Task: estimate the HSE06 hybrid DFT result for a nearest-neighbor V_O–Ti_Hf pair in monoclinic HfO₂ (charge -2, spin 1, on the O site with 4 Hf at a mean 2.20 Å, about C1 symmetry, nucleus: Hf with 6 O at 2.03 to 2.26 Å, 3.41 Å from the atom with the most spin) (remark: hardly checked against measurements for such a metal; the isotropic part lacks core polarization).
Answer: ¹⁷⁷Hf principal hyperfine coupling constant (smallest in magnitude) -4.55 MHz, principal component of A(¹⁷⁷Hf) with the second-largest magnitude -4.90 MHz and ¹⁷⁷Hf HFC principal value A_ii (greatest in magnitude) -5.35 MHz

Task: estimate the HSE06 hybrid DFT result for the Ti_Hf defect in ordered Hf₀.₅Zr₀.₅O₂ [Pc] (polar orthorhombic phase, Hf and Zr in alternate (001) planes, charge +1, spin 1/2, about C1 symmetry, nucleus: Hf with 7 O at 2.09 to 2.24 Å, 2.13 Å from the atom with the most spin) (remark: hardly checked against measurements for such a metal; a lower, rearranged state exists; the isotropic part lacks core polarization).
Answer: ¹⁷⁷Hf principal hyperfine coupling constant (smallest in magnitude) -16.4 MHz, principal component of A(¹⁷⁷Hf) with the second-largest magnitude -16.6 MHz and ¹⁷⁷Hf HFC principal value A_ii (greatest in magnitude) -18.0 MHz